DFT results

| Compound | Symmetry | Functional | ΔHf [eV/atom] |
|---|---|---|---|
| AlB2-type LuB2 | P6/mmm | RPBE | -0.66 |